Computed values

Task: estimate the HSE06 result for CaY2GeO6 (space group R-3).
Answer: calculated minimum vertical band gap 6.360 eV

Task: estimate the r2SCAN+D3(BJ) result for CaS2 (space group Immm).
Answer: calculated minimum vertical band gap 1.914 eV

Q: What does GW (G0W0 from r2SCAN) give for ScAl5N6 (space group P-4m2) (+1.6% biaxial strain in the (110) plane)?
A: The calculated minimum vertical band gap is 4.173 eV.

Task: estimate the LDA result for BiSbV2O8 (space group P2) (+1.5% biaxial strain in the (100) plane).
Answer: calculated minimum vertical band gap 2.543 eV

Task: estimate the LC-ωPBE result for Ga4PAs2Sb (space group I-4).
Answer: calculated minimum vertical band gap 5.661 eV, isotropic shear modulus μ (Hill approximation) 56.04 GPa, E_Hill 139.2 GPa, C11 142.8 GPa, C12 63.26 GPa and C13 63.70 GPa

Q: What does r2SCAN50 give for Sr2CN2O (space group R-3m)?
A: The calculated minimum vertical band gap is 7.936 eV.

Task: estimate the HSEsol result for 15R-zinc monosulfide (+1.5% biaxial strain parallel to (0001)) (remark: doubtful: a label or description may not fit the structure that was computed).
Answer: calculated minimum vertical band gap 3.181 eV
In experiments on unstrained ZnS (sphalerite, F-43m), the band gap is 3.6 eV (at Γ).

Task: estimate the HSEsol result for Zr2TeSe6 (space group C2/m).
Answer: calculated minimum vertical band gap 1.333 eV

Task: estimate the SCAN+rVV10 result for rucklidgeite (PbBi2Te4) (space group R-3m).
Answer: calculated minimum vertical band gap 0.473 eV

Q: What does LDA give for Na3HCl2 (space group P-3m1)?
A: The calculated minimum vertical band gap is 4.158 eV.

Q: What does HSE06 give for InAlS3 (space group R32)?
A: The calculated minimum vertical band gap is 2.700 eV.

Q: What does HSE06 give for MgAl4As4Se (space group R3m) (fixed CdAl4As4Se cell)?
A: The calculated minimum vertical band gap is 2.379 eV.